DFT results

Calculations on P3̄m1 CaMg₂As₂(0001) deposited on R3̄m CdCl₂(0001) with r²SCAN+rVV10 yield a work of separation W_sep of 0.218 J/m^2, a shortest interfacial contact distance of 3.06 Å and an interface dipole Δ of 0.0265 eV.
With r²SCAN+rVV10, we obtain for R3̄m NaInSe₂(101̄4) deposited on I4̄2d CuInSe₂(110) a work of separation W_sep of 0.495 J/m^2, a shortest interfacial contact distance of 2.47 Å and an interface dipole Δ of -0.941 eV.
With r²SCAN+rVV10, we obtain for Pm3̄m TiRu(110) deposited on I4̄3d Bi₄Si₃O₁₂(110) (remark: this method failed a lab check: work of separation) a work of separation W_sep of 2.60 J/m^2.
Calculations on F4̄3m SiC(110) deposited on Pnnm RuP₂(010), lattice match 4 with r²SCAN+rVV10 yield a work of separation W_sep of 2.27 J/m^2, a shortest interfacial contact distance of 1.77 Å and an interface dipole Δ of 0.00510 eV.
With r²SCAN+rVV10, we obtain for Ia-3 Dy2O3(110) on F-43m CdS(110) a work of separation W_sep of 0.820 J/m^2, a shortest interfacial contact distance of 2.19 Å and an interface dipole Δ of -1.77 eV.
With r²SCAN+rVV10, we obtain for P6₃mc CdS(101̄0) deposited on P3̄m1 La₂O₃(011̄1) a work of separation W_sep of 0.733 J/m^2, a shortest interfacial contact distance of 2.18 Å and an interface dipole Δ of 1.56 eV.
Calculations on Fdd2 Au2O3(010) on I41/amd TiO2(101) with r²SCAN+rVV10 yield a work of separation W_sep of 2.25 J/m^2, a shortest interfacial contact distance of 2.00 Å and an interface dipole Δ of -0.172 eV.
Calculations on F4̄3m InP(110) deposited on R3̄m NaInSe₂(101̄4) with r²SCAN+rVV10 yield a work of separation W_sep of 0.623 J/m^2, a shortest interfacial contact distance of 2.61 Å and an interface dipole Δ of 0.960 eV.
With r²SCAN+rVV10, we obtain for I23 Bi₁₂SiO₂₀(100) deposited on P4₂/nmc ZrO₂(001), lattice match 2 a work of separation W_sep of 1.28 J/m^2, a shortest interfacial contact distance of 2.14 Å and an interface dipole Δ of -1.25 eV.
Calculations on W(110) on NaF(110) (rock salt structure) with r²SCAN+rVV10 (remark: this method failed a lab check: a work of adhesion's change between two substrates) yield a work of separation W_sep of 0.820 J/m^2, a work of adhesion (limited to the metal's work of cohesion) of 0.823 J/m^2 and a Young contact angle θY of 142 °.
With r²SCAN+rVV10, we obtain for R3m Sb2TeSe2(0001) on F-43m GaAs(111)B a work of separation W_sep of 0.337 J/m^2 and a shortest interfacial contact distance of 2.67 Å.
Calculations on F4̄3m CuI(110) deposited on P6₃mc CdS(112̄0) with r²SCAN+rVV10 yield a work of separation W_sep of 0.315 J/m^2, a shortest interfacial contact distance of 2.17 Å and an interface dipole Δ of 0.179 eV.